DFT results

rev-vdW-DF2 run on dissociation of adsorbed CH2CH(O)CCH into adsorbed CHCCH(CH)O and H on Ir(100) (remark: this method missed its lab check) finished: activation barrier from the adsorbed reactant = 0.43 eV
HSE06 hybrid DFT run on Si (silicon), interstitial Re atom, charge 0, spin 1/2, about D2 symmetry, nucleus: Si with 4 Si at 2.35 to 2.39 Å and 1 Re at 2.72 Å, 2.72 Å from the atom with the most spin, mean of 2 alike, the lower in axial coupling's size of 2 such finished: net spin on the atom (in its Voronoi cell) = 0.004 electrons, net s spin on the atom (in its PAW sphere) = -0.002 electrons, net p spin on the atom (in its PAW sphere) = -0.007 electrons, net d spin on the atom (in its PAW sphere) = 0.004 electrons